First-principles data

* the reaction SiH2I2* → SiH2I* + I* on Si-terminated IrSi(011) (axes b < a < c) precovered with 5.1 F per nm², 1.57 nm² cell: optB88-vdW//rev-vdW-DF2 (remark: the same calculation in rev-vdW-DF2 missed its lab check on clean surfaces' barriers; any barrier to entering the layer is left out) E_TS − E(gas-phase reactant) -0.37 eV
* surface reaction CH₃CH₂I_ads → C₂H₅_ads + I_ads on Mo(110) with 4.5 × 10¹⁴ cm⁻² of preadsorbed N(CH₃)₂, 1.12 nm² cell: optB88-vdW//rev-vdW-DF2 (remark: the same calculation in rev-vdW-DF2 missed its lab check on clean surfaces' barriers; the layer rearranges into a higher form than its reference, and a lower one may exist; the barrier may be too low, as DFT didn't follow the whole path; any barrier to entering the layer is left out) E_TS − E(gas-phase reactant) -0.63 eV
* elementary step chd* → cyclo[CH₂CHCHCHCHCH]* + H* on Ru(0001) with coadsorbed Cl at 5.9 per nm², 1.02 nm² cell, chd: 1,3-cyclohexadiene: optB88-vdW//rev-vdW-DF2 (remark: the same calculation in rev-vdW-DF2 missed its lab check on clean surfaces' barriers; any barrier to entering the layer is left out) E_TS − E(gas-phase reactant) -0.89 eV
* the reaction Ru(C6H6)(chd)* → Ru(cyclo[CCHCHCHCHCH])(chd)* + H* on Al-terminated RuAl(100) precovered with 6.2 CH3 per nm², 1.61 nm² cell, chd: 1,3-cyclohexadiene: RPBE//rev-vdW-DF2 (remark: the barrier may be too high, as the path starts above the reactants' lowest state) E_TS − E(gas-phase reactant) 4.13 eV
* reaction Si₂Cl₆* → 2 SiCl₃* on Si-terminated CoSi₂(111) precovered with 8.1 Cl per nm², 1.12 nm² cell: r2SCAN+rVV10//rev-vdW-DF2 (remark: the same calculation in rev-vdW-DF2 missed its lab check on clean surfaces' barriers; the barrier may be too high, as the path starts above the reactants' lowest state; the layer rearranges into a higher form than its reference, and a lower one may exist; only an estimate, as no saddle converged; further bonds break past the saddle) E_TS − E(gas-phase reactant) 5.78 eV
* HF* → F* + H*, IrAl(110), Al/Ir-terminated, 11.7 F·nm⁻² pre-adsorbed, 1.02 nm² cell: r2SCAN+rVV10//rev-vdW-DF2 (remark: the same calculation in rev-vdW-DF2 missed its lab check on clean surfaces' barriers; the layer has a lower arrangement that the search missed; the surface itself rearranges; counts from the reactant's rearranged layer; the top may be too high, as its layer is in a higher form than the reactant's; may include a further rebuilding of the surface; any barrier to entering the layer is left out) E_TS − E(gas-phase reactant) -0.27 eV
* step HCl* → Cl* + H* on the Si-terminated NbSi₂(101̄2) surface with a Cl precoverage of 5.2 nm⁻², 1.53 nm² cell: rev-vdW-DF2 (remark: this method missed its lab check on clean surfaces' barriers; any barrier to entering the layer is left out) E_TS − E(gas-phase reactant) -0.04 eV
* the reaction HCHO* → CH2* + O* on Ir(111) precovered with 3.1 acac per nm², 1.61 nm² cell, acac: acetylacetonate: optB88-vdW//rev-vdW-DF2 (remark: the same calculation in rev-vdW-DF2 missed its lab check on clean surfaces' barriers; the layer has a lower arrangement that the search missed; the barrier may be too high, as the path starts above the reactants' lowest state; the search may have missed a lower arrangement of the layer) E_TS − E(gas-phase reactant) 0.79 eV
* reaction Rh(C2H4)2(acac)* → Rh(C2H4)(acac)* + C2H4* on Rh(111) precovered with 5.7 NH per nm², 1.57 nm² cell, acac: acetylacetonate: RPBE//rev-vdW-DF2 (remark: the barrier may be far too high, as the path may not begin at the reactant's lowest pose; any barrier to entering the layer is left out; DFT didn't follow the whole path) E_TS − E(gas-phase reactant) 3.18 eV
* the reaction Si2H6* → 2 SiH3* on Si-terminated PtSi(011) (axes b < a < c) precovered with 15.8 Si per nm², 1.58 nm² cell: RPBE//rev-vdW-DF2 (remark: the search may have missed a lower arrangement of the layer) E_TS − E(gas-phase reactant) 1.37 eV, ΔE_a,app (covered − clean), with gas-phase reference states 0.42 eV
* reaction Rh(CH2CHCH2)(CO)2* → Rh(CH2CHCH2)(CO)* + CO* on Si-terminated MnP-type RhSi(011) (axes b < a < c) precovered with 20.2 Rh per nm², 1.58 nm² cell: optB88-vdW//rev-vdW-DF2 (remark: the same calculation in rev-vdW-DF2 missed its lab check on clean surfaces' barriers; the surface itself rearranges) E_TS − E(gas-phase reactant) -4.35 eV
* the reaction CoCp(CO)2* → Co(CO)2* + (Cp)* on Co/Si-terminated CoSi(100) precovered with 14.1 Si per nm², 1.56 nm² cell: r2SCAN+rVV10//rev-vdW-DF2 (remark: the same calculation in rev-vdW-DF2 missed its lab check on clean surfaces' barriers; the barrier may be too high, as the path starts above the reactants' lowest state; the surface itself rearranges; DFT didn't follow the whole path; the slab's lower magnetic state isn't used) E_TS − E(gas-phase reactant) -0.77 eV